First-principles data

Crystal	Case	Theory	Remark	Result
α-cristobalite SiO2(101) with 4.9 single silanols per nm²	reaction O-Ti(OtBu)3* + H2O → O-Ti(OH)(OtBu)2* + tBuOH (co-reactant's ligand exchange; following O-H* + Ti(OtBu)4 → O-Ti(OtBu)3* + tBuOH; the grafted Ti is bonded to one O of the surface), 1.63 nm² cell	r²SCAN+rVV10	so low a frequency is only rough	lower bound on the imaginary barrier frequency ω‡ 155 cm^-1
CH2CH2I adsorbed on Ir(111) precovered with 1.9 hfac per nm²	1.61 nm² cell, hfac: hexafluoroacetylacetonate	RPBE//rev-vdW-DF2	the same calculation in rev-vdW-DF2 missed its lab check on clean surfaces; the clean surface's cell may differ in width	E<sub>ads</sub> − E<sub>ads</sub>(clean surface), positive if weaker 0.60 eV